RPBE predicts that rock-salt TaC (Fm-3m) (remark: without LO-TO splitting) has a highest-frequency Γ mode without LO–TO splitting of 530 1/cm.
MACE-MPA-0 (machine-learned potential) gives NbTaAgLiO6 (No. 146) (remark: without LO-TO splitting) a highest-frequency Γ mode without LO–TO splitting of 865 1/cm.
MACE-MPA-0 (machine-learned potential) gives MgZn5O6 (R3) (remark: without LO-TO splitting) a highest-frequency Γ mode without LO–TO splitting of 506 1/cm.
GGA-PBEsol predicts that GeSi7 (P-43m) (-0.75% biaxial strain in the (001) plane) (remark: without LO-TO splitting) has a highest-frequency Γ mode without LO–TO splitting of 504 1/cm.
PET-MAD-S 1.6+D3(BJ) (machine-learned potential) gives GeSSe (P3m1) (+1% uniaxial strain along [1-100]) (remark: without LO-TO splitting) a highest-frequency Γ mode without LO–TO splitting of 360 1/cm.
GGA-PBE predicts that hcp Ru (P63/mmc) (remark: without LO-TO splitting) has a highest-frequency Γ mode without LO–TO splitting of 252 1/cm.
PET-OMat-S (machine-learned potential) gives MoNbN2 (No. 156) (remark: without LO-TO splitting) a highest-frequency Γ mode without LO–TO splitting of 620 1/cm.
MACE-MPA-0 (machine-learned potential) predicts that a 2D slab of FeSe (+2% uniaxial strain along the shortest lattice vector, other dimensions fixed) (remark: without LO-TO splitting) has a highest-frequency Γ mode without LO–TO splitting of 274 1/cm.